TlNi3O6 (C2/m); DFT (r2SCAN); magnetic moment per atom 0.00 μB per atom
ScTa(PO4)2(SO4) (Cc); r2SCAN with independent particles and HSE06's gap, where absorption reaches 1 per μm; optical absorption edge taken at α = 1 μm⁻¹ 5.21 eV
K4CdAs2 (R-3m); r2SCAN+rVV10; lattice contribution to the thermal conductivity along a at 300 K (Boltzmann transport, r2SCAN functional) 1.30 W/mK; lattice thermal conductivity along the b axis at 300 K (BTE, r2SCAN) 1.30 W/mK; phonon thermal conductivity along the c axis at 300 K from r2SCAN Boltzmann transport calculations 1.12 W/mK; thermal-conductivity-weighted median phonon mean free path at 300 K from r2SCAN BTE calculations 18.7 nm; average lattice thermal conductivity κL at 300 K without isotope scattering (Boltzmann transport equation, r2SCAN) 1.25 W/mK; proportion of heat-carrying phonon scattering due to four-phonon interactions in an r2SCAN BTE calculation at 300 K 9.8 %
Ni2 Ti3 Zn3 (R-3m); DFT (r2SCAN); volume 13.8 Å³/atom
clinopyroxene MgGeO3 (C2/c); DFT (r2SCAN); lattice contribution to the thermal conductivity along a at 300 K (Boltzmann transport, r2SCAN functional) 10.79 W/mK; lattice thermal conductivity along the b axis at 300 K (BTE, r2SCAN) 9.85 W/mK; phonon thermal conductivity along the c axis at 300 K from r2SCAN Boltzmann transport calculations 16.54 W/mK; thermal-conductivity-weighted median phonon mean free path at 300 K from r2SCAN BTE calculations 76.6 nm; average lattice thermal conductivity κL at 300 K without isotope scattering (Boltzmann transport equation, r2SCAN) 13.07 W/mK; proportion of heat-carrying phonon scattering due to four-phonon interactions in an r2SCAN BTE calculation at 300 K 3.4 %
V6Mo (R-3), (02-21) surface; DFT (r2SCAN); surface energy γ 2.99 J/m2
Be3 Hg1 Te4 (P-43m); DFT (r2SCAN); shear modulus G 29 GPa; Young's modulus E 74 GPa
Ag2 Ge1 Hg1 S4 (Pc); Boltzmann equation in r2SCAN; mean phonon Γ/ω at 300 K (r2SCAN BTE) 8.75 %
SbS (P-3m1), (0001) surface; r2SCAN+rVV10; E_vac − EF 5.11 eV
Ba2 O6 Pb1 Te1 (C2/m); hybrid DFT (HSE06); calculated smallest direct gap 4.09 eV; calculated band gap with SOC 2.92 eV; mass density 7.23 g/cm³; formation energy ΔEcp relative to the most competing phases -8 meV/atom
Ba2 O7 V2 (P-1); r2SCAN+U; volume 16.4 Å³/atom
C2 V5 (1 3 -2) surface (P-1); DFT (r2SCAN); E_vac − EF 4.01 eV
Ag2 As1 Rb1 S4 (I222); hybrid DFT (HSE06); calculated smallest direct gap 2.12 eV; calculated band gap with SOC 1.97 eV; mass density 3.98 g/cm³; formation energy ΔEcp relative to the most competing phases -10 meV/atom
Au1 O1 Y3 (0 2 1) surface (Pnma); r2SCAN+rVV10; surface energy γ 1.50 J/m2
Fe3 Pb1 (Pmmn); DFT (r2SCAN); magnetic moment per atom 2.09 μB per atom
Li7W5O16 (P1); r2SCAN+U; mass density 6.94 g/cm³; formation energy ΔEcp relative to the most competing phases 57 meV/atom